Simulation summary

amorphous InGaZnO4, Ga atom (bonded to 4 O; 3.84 Å from the defect) at an O vacancy holding one H (charge +1; as H on metal; the missing O was bonded to 1 Ga and 2 Zn; nearest metals Zn at 1.8 Å, Zn at 2.6 Å, Ga at 3.5 Å, Zn at 3.6 Å and Zn at 3.6 Å) / LAK on r2SCAN geometries (remark: such values missed their lab check; a learned potential made the glass; includes a lasting rearrangement of the glass) / ⁷¹Ga quadrupole coupling C_Q (eQV_zz/h) -15.6 MHz